Simulation summary

Formula	Theory	Remark	Energy relative to the free gas (dissociated and chemisorbed) [eV]
single H2O molecule on a suspended graphene membrane with a nanopore left by one missing six-membered ring and 6 nitrogen atoms replacing the rim carbons	HSE06-D3(BJ) on r2SCAN+rVV10 geometries	r2SCAN+rVV10 missed its lab check on the few such cases measured; may not be converged; one such state, which may not be the lowest	0.231